{"formula": "amorphous SiO2 with 4.1 OH per nm²", "case": "reaction O-[C3H9Si]* + SiH(NMe2)3 → O-SiH(NMe2)2* + [C3H9Si]NMe2 (SiH(NMe2)3 = tris(dimethylamino)silane) at a full inhibitor layer of (dimethylamino)trimethylsilane (bound by SiMe3(NMe2) + H* → SiC3H9* + C2H7N; 2.8 per nm²), 1.45 nm² cell, gas at 10 Pa", "xc": "transition-state theory on ωB97M-V//r2SCAN+rVV10", "remark": "not checked against measurements; one patch of a glass that a learned potential made; the slab has a lower form; with estimated vibrations", "log10 of the net turnover frequency in s⁻¹ at 150 °C, neglecting competing reactions": -27.2, "log10 of the net turnover frequency in s⁻¹ at 250 °C, neglecting competing reactions": -22.7, "log10 of the net turnover frequency in s⁻¹ at 350 °C, neglecting competing reactions": -19.6}
{"formula": "amorphous Si3N4 with 4.3 NH2 and 4.3 NH per 100 Å² of surface", "case": "reaction HCOOH → O2CH* + H* (by O-H scission, opening one of the surface's Si-N bonds), 10 Pa gas pressure, 1.16 nm² cell", "xc": "transition-state theory on HSE06-D3(BJ)//r2SCAN+rVV10", "remark": "r2SCAN+rVV10 missed its lab check on sticking probabilities; its edge-sharing tetrahedra may be unusually reactive; one patch of a glass that a learned potential made; the product can fall back, so it assumes a further step that takes 1 s; the saddle may be that of another motion; the slab has a lower form; with estimated vibrations", "log10 of the net turnover frequency in s⁻¹ at 150 °C, neglecting competing reactions": -3.7, "log10 of the net turnover frequency in s⁻¹ at 250 °C, neglecting competing reactions": -5.5, "log10 of the net turnover frequency in s⁻¹ at 350 °C, neglecting competing reactions": -6.7, "log10 of the net turnover frequency in s⁻¹ at 450 °C, neglecting competing reactions": -7.6}
{"formula": "pristine Ru(0001)", "case": "reaction [C6H6N]* + Ru(C6H6)(chd) → [C6H6N]Ru(C6H6)* + chd (Ru(C6H6)(chd) = (benzene)(1,3-cyclohexadiene)ruthenium) at a full inhibitor layer of aniline (bound by aniline → C6H6N* + ½ H2; 1.9 per nm²), 10 Pa gas pressure, 1.57 nm² cell", "xc": "transition-state theory on r2SCAN+rVV10", "remark": "not checked against measurements; a spectator ligand has slipped on or left its metal; from a constrained structure, not a true saddle; the true top may be higher; with estimated vibrations", "log10 of the net turnover frequency in s⁻¹ at 150 °C, neglecting competing reactions": -6.3, "log10 of the net turnover frequency in s⁻¹ at 250 °C, neglecting competing reactions": -5.3, "log10 of the net turnover frequency in s⁻¹ at 350 °C, neglecting competing reactions": -4.6}
{"formula": "amorphous Al2O3 with 7.2 OH per nm²", "case": "reaction [C2H5S2]* + MoO2Cl2 → Cl* + [C2H5S2]MoO2Cl at a full inhibitor layer of 1,2-ethanedithiol (bound by ethanedithiol + OH* → C2H5S2* + H2O; 2.7 per nm²), less one molecule per cell,, 1.11 nm² cell, gas at 10 Pa", "xc": "transition-state theory on optB88-vdW//r2SCAN+rVV10", "remark": "not checked against measurements; one patch of a glass that a learned potential made; the slab has a lower form; with estimated vibrations", "log10 of the net turnover frequency in s⁻¹ at 250 °C, neglecting competing reactions": 4.1, "log10 of the net turnover frequency in s⁻¹ at 400 °C, neglecting competing reactions": 3.5, "log10 of the net turnover frequency in s⁻¹ at 550 °C, neglecting competing reactions": 2.7}
{"formula": "a-HfO2 slab with 6.7 surface OH per nm²", "case": "reaction C2H5O* + H* → EtOH at a full inhibitor layer of ethanol (bound by EtOH + OH* → C2H5O* + H2O; 5.9 per nm²), surface cell area 1.19 nm²", "xc": "transition-state theory on r2SCAN+rVV10", "remark": "this method missed its lab check on layers' densities and losses; one patch of a glass that a learned potential made; the loss may only thin the layer", "log10 of the net turnover frequency in s⁻¹ at 150 °C, neglecting competing reactions": 5.6, "log10 of the net turnover frequency in s⁻¹ at 250 °C, neglecting competing reactions": 8.0, "log10 of the net turnover frequency in s⁻¹ at 350 °C, neglecting competing reactions": 9.4, "log10 of the net turnover frequency in s⁻¹ at 450 °C, neglecting competing reactions": 10.2}
{"formula": "bare W(110)", "case": "reaction [CH2O]* + Ru(EtCp)2 → EtCp* + [CH2O]Ru(EtCp)* (Ru(EtCp)2 = bis(ethylcyclopentadienyl)ruthenium) at a full inhibitor layer of trimethoxy(propyl)silane (bound by Si(nPr)(OMe)3 → SiC5H13O2* + CH2O* + ½ H2; 2.0 per nm²), 1.48 nm² cell, gas at 10 Pa", "xc": "transition-state theory on optB88-vdW//r2SCAN+rVV10", "remark": "not checked against measurements; from a constrained structure, not a true saddle; the final products' energy is unknown; with estimated vibrations", "log10 of the net turnover frequency in s⁻¹ at 150 °C, neglecting competing reactions": -53.7, "log10 of the net turnover frequency in s⁻¹ at 250 °C, neglecting competing reactions": -43.5, "log10 of the net turnover frequency in s⁻¹ at 350 °C, neglecting competing reactions": -36.8}